DFT results

[r²SCAN] Zr3NiBi7 in Pnma: volume per atom = 25.4 Å³ per atom
[HSE] Li2BiTaO6 in R-3: theoretical band gap Eg = 3.37 eV
[r²SCAN] NbB3O7 in Cm: volume per atom = 9.2 Å³ per atom
[r²SCAN] Tm5PdGe2 in Cmcm, N_i center (remark: 4f moments left out): N binding energy (one added atom) = 3.73 eV, change in cell volume induced by one extra nitrogen atom = -6.5 Å3, total magnetic moment of the cell with one extra N atom relative to the pristine cell = 0.00 μB